Computed values

- amorphous InGaZnO4 (cooled at 3 K/ps), In atom (with a share of the trapped electrons; neighbours O at 2.14, 2.29 and 2.37 Å; H at 2.16 Å; nearest metal In at 2.96 Å; 1.62 Å from the defect) at an O vacancy holding one H (charge -1; as H on metal; the missing O was bonded to 3 In; nearest metals In at 1.6 Å, In at 2.1 Å, In at 2.2 Å, Ga at 2.9 Å and Ga at 3.5 Å): r²SCAN (remark: a learned potential made the glass; metals trap two of the electrons, and in HSE06 such forms are almost never as stable as charge +1) s-electron gain inside the atomic sphere vs. the same atom with no defect 0.23
- bare Ru(0001), reaction Ru(tmm)(CO)3 → Ru(tmm)(CO)2* + CO* (Ru(tmm)(CO)3 = tricarbonyl(trimethylenemethane)ruthenium) at a full inhibitor layer of ethanol (bound by EtOH → C2H5O* + ½ H2; 5.7 per nm²), less one molecule per cell,, 1.57 nm² cell: optB88-vdW//r²SCAN+rVV10 (remark: not checked against measurements; the inhibitors move aside, over an unknown barrier; the top may be a constrained point on the way into the layer) transition-state energy relative to the separated reactants 0.05 eV, ΔETS, inhibited minus uninhibited surface, each at its best site 3.20 eV
- Y,Ta co-doped antipolar orthorhombic Pbca Hf0.5Zr0.5O2 with 6.25% Y and 6.25% Ta on the cation sites, σ = 0, single SQS configuration, Hf14Zr14Y2Ta2O64: LDA (remark: not checked against measurements) pseudocubic short-axis length 4.978 Å, median of the three pseudocubic lattice parameters 5.026 Å, longest pseudocubic lattice parameter 5.196 Å
- Mo(Cu) Σ3 (112)/[1-10] symmetric tilt grain boundary, bcc Mo host with Cu at the boundary, most favorable segregation site, 1 solute per 0.73 nm²: r²SCAN d_min(Cu-Mo) at the Cu solute 2.67 Å, net Bader charge of the Cu solute -0.41 e, Voronoi cell volume of the Cu solute 15.6 Å^3
- *CHCHCHCHCH → *CHCHCHCCH + *H on NbSi2(10-12) (Si-terminated): rev-vdW-DF2 stretched C-H bond length in the TS geometry (bond breaking) 1.65 Å, abs(ν_imag) at the TS, rigid slab 958 cm⁻¹, q_Bader(ads) at the TS -2.74 e, zero-point energy contribution to the forward activation barrier -0.15 eV
- amorphous Al2O3 with 7.2 OH per 100 Å² of surface, reaction [C6H4N3]* + MoO2Cl2 → Cl* + [C6H4N3]MoO2Cl at a full inhibitor layer of benzotriazole (bound by benzotriazole + OH* → C6H4N3* + H2O; 3.6 per nm²), 1.11 nm² surface unit cell, gas-phase pressure of 10 Pa: transition-state theory on ωB97M-V//r²SCAN+rVV10 (remark: not checked against measurements; from a constrained structure, not a true saddle; one patch of a glass that a learned potential made; the slab has a lower form; the top may be a constrained point on the way into the layer; with estimated vibrations) log10 of net reaction events per site per second at 250 °C, disregarding competing reactions -14.2, log10 of net reaction events per site per second at 400 °C, disregarding competing reactions -11.4, log10 of net reaction events per site per second at 550 °C, disregarding competing reactions -9.5
- amorphous mixed oxide of indium, gallium and zinc in the atomic proportions 4:2:3, O atom (bonded to 1 In, 1 Ga and 1 Zn; 3.05 Å from the defect) at an O vacancy holding one H (charge -1; as H on metal; the missing O was bonded to 2 In and 2 Zn; nearest metals Zn at 1.8 Å, Zn at 1.9 Å, In at 2.1 Å, In at 2.5 Å and Zn at 3.6 Å): r²SCAN (remark: not checked against measurements; a learned potential made the glass; it may ionize in a larger cell; metals trap two of the electrons, and in HSE06 such forms are almost never as stable as charge +1; without the cell's charged background, about 0.2 eV higher per unit of positive charge; with the core hole its sign may differ) initial-state O 1s core-level binding energy shift relative to the O average in the defect-free film -0.24 eV, O 1s binding energy shift without final-state effects, relative to the same atom in the absence of the defect 0.05 eV
- α-quartz SiO2 (P3221), Zn on Si's site, in its lowest form at each charge: HSEsol (remark: not checked against measurements) relaxation volume for q = -1, EF at the VBM 11.2 Å^3, ΔV_rel (q = -1, EF = EC) -5.5 Å^3
- N vacancy near the interface of a SiO2 layer on the polar faces of GaN, 1.3 Å into the GaN from interface 1, the Ga face, (0001), of GaN against SiO2, at a site bonded to 4 Ga, Fermi level at the VBM of GaN, against N2 molecules: r²SCAN (remark: one site in one model; the defect moves or rebonds away from this site; includes a wider rearrangement of the stack; not converged with the cell's size; not checked against measurements) formation energy, charge state +3 -1.58 eV, formation energy, charge state +2 -0.12 eV
- gas-phase addition Ta((CH3)3CN)(N(CH3)2)3 + BH3 → TaH(BH2NC(CH3)3)(N(CH3)2)3: ωB97X-D3(BJ) net charge on the Ta atom in reactant 1 by Hirshfeld partitioning 0.67 e, reacting B-H bond distance in reactant 2 1.20 Å, Mayer bond order of the second reactant's reacting boron–hydrogen bond 0.98, Hirshfeld charge at the B center of the second reactant 0.18 e
- polar orthorhombic (Pca21) HfO2 with Ti on 6.25% of the cation sites, (111) film at +2% biaxial strain, one quasi-random Hf30Ti2O64 cell, uniform polarization reversal with the polar and spacer layers swapping roles: r²SCAN+rVV10 average anion displacement during polarization switching, measured against the cations 0.499 Å, effective charge per anion over the polarization reversal path -1.92 e
- the reaction TiI* + H* → Ti* + HI* on Al-terminated Al3Ti(110): rev-vdW-DF2 (remark: this method puts whole depositions too far uphill) reaction energy with each species adsorbed separately 2.19 eV
- gas-phase reaction AlBr2Cl → AlBrCl + Br: CCSD(T)//PBE0-D3(BJ) (remark: not checked against measurements) reaction enthalpy at 298 K 411.2 kJ mol⁻¹
- Pca2₁ Hf0.5Zr0.5O2 with Gd on 6.25% and Ta on 6.25% of the cation sites, stress-free, one SQS (Hf14Zr14Gd2Ta2O64), homogeneous switching, polar layers become spacers and spacers become polar: r²SCAN (remark: not checked against measurements) energy of the switched state relative to the initial state, with the dopant sites unchanged -2.9 meV per formula unit, ferroelectric polarization Ps along c, half of the total reversal 2P_s 51.2 μC cm⁻²
- clean silicon (001) surface with a 2×1 reconstruction, reaction Si3H8(g) → SiH(SiH3)2* + H* (dissociative adsorption) at the two atoms of one dimer (bare Ge and bare Ge), periodic surface cell, 2.36 nm²: rev-vdW-DF2//r²SCAN+rVV10 (remark: r2SCAN+rVV10 missed its lab check on barriers) Ea (relative to the adsorbed state) 0.56 eV, transition-state energy relative to the separated reactants -0.20 eV, activation energy of the reverse reaction 1.67 eV, energetic span of the reaction path (largest rise from any state to a later one) 0.56 eV
- the gas-phase dissociation SnMe2(CF3) → SnMe(CF3) + CH3: ωB97M-V//ωB97X-D3(BJ) (remark: not checked against measurements) D_0 1.61 eV
- β-silicon nitride (P6_3/m, #176), O interstitial, -2 charge state, 1 × 10²⁰ defects per cm³, excluding scattering by free carriers, isotropic average: r²SCAN + T-matrix and Boltzmann transport (remark: this method missed its lab check on dopants that give free carriers; the defect's scattering is probably a little low; this method makes the pure crystal's conductivity far too high) lattice thermal conductivity (LTC) at T = 200 K 174 W m-1 K-1, lattice thermal conductivity (LTC) at T = 400 K 85.2 W m-1 K-1, lattice thermal conductivity (LTC) at T = 600 K 58.1 W m-1 K-1
- gaseous Si(NMe2)(OiPr), name: (dimethylamido)(isopropoxo)silicon: ωB97M-V//ωB97X-D3(BJ) (remark: not checked against measurements) adiabatic ionization energy 7.93 eV
- a free-standing (100) film of 5 cation layers cut from α-PbO2-type (Pbcn) TiO2, indexed on a 4.5 × 5.5 × 4.9 Å cell, bare: r²SCAN+rVV10 (remark: not checked against measurements) average bond distance in metal layer 1 counting inward from the surface (mean of top and bottom) 1.863 Å, average bond distance in metal layer 2 counting inward from the surface (mean of top and bottom) 1.943 Å, average bond distance in metal layer 3 counting inward from the surface (mean of top and bottom) 1.944 Å
- m-ZrO2 (001) slab in vacuum (P21/c, 6 cation layers), 2 NH3 adsorbed on each surface per 27 Å² cell: PBEsol on r²SCAN+rVV10 geometries (remark: not checked against measurements; sensitive to the arrangement of H) magnitude of the vacuum-level offset between the two faces 0.00 eV
- SiO2 on Si(001) (model 4), O atom (bonded to 2 Si at 1.63 to 1.64 Å with an angle of 138°; 3.2 Å from the defect's centre; 0.1 Å into the Si from the interface) at a Si dangling bond (backed by three Si, a centre of the Pb family) (charge 0; spin moment 1 μB; 1.3 Å into the Si from the interface) in a stack: HSE (remark: one small model of the interface) q_IAO(O) in the ground state -0.89 e
- bare m-HfO2(-111) surface, ordered monolayer of the thiol C12H26S (R-SH → RS* + H*, R = dodecyl, H* on a surface anion), 2.29 molecules/nm², 1 per cell: rev-vdW-DF2 (remark: not checked against measurements) reaction energy per molecule relative to the uncoated surface and gas-phase molecules (negative = favorable) -2.48 eV, grafting energy per unit area from the vapour onto the ungrafted surface (negative = favourable) -5.7 eV/nm²
- hydrogenated amorphous SiCN with 39 atomic percent hydrogen (simulated as Si36N22C28H54), reaction Si-C + CH3OH → Si-OCH3 + H-C of one molecule with one Si-C bond, for one representative 1.9 Å Si–C bond, attacked Si coordinated by 1 N and 3 C, leaving C by 1 H and 3 Si, at 104°, 110° and 121° to the breaking bond: PBE0-D3(BJ) on r²SCAN+rVV10 geometries (remark: the glass is a bond-switching model) calculated band gap at Γ of the host cell before the molecule is added 5.46 eV, calculated Γ-point electronic gap of the cell in the initial state (molecule in place, not yet reacted) 5.51 eV, calculated transition-state band gap at Γ 5.27 eV, calculated Γ–Γ gap of the periodic cell in the product configuration 5.06 eV
- titanium-doped o-HfO2 (Pbcn), dopant content 37.5% of cation sites, σ = 0, single SQS configuration, Hf20Ti12O64: HSE06 on r²SCAN+rVV10 geometries (remark: not checked against measurements) calculated Eg (counting any defect levels) 4.64 eV